{"formula": "gas-phase dissociative electron attachment e⁻ + InMe(vinyl) → InMe⁻ + C2H3", "xc": "ωB97M-V//ωB97X-D3(BJ)", "remark": "not checked against measurements", "thermochemical threshold Eth(0 K) [eV]": 1.35}
{"formula": "dissociative electron ionisation of an isolated MoF(NH₂) molecule into MoF⁺, neutral NH₂ and 2 outgoing electrons", "xc": "CCSD(T)//ωB97X-D3(BJ)", "remark": "not checked against measurements", "thermochemical threshold Eth(0 K) [eV]": 11.57}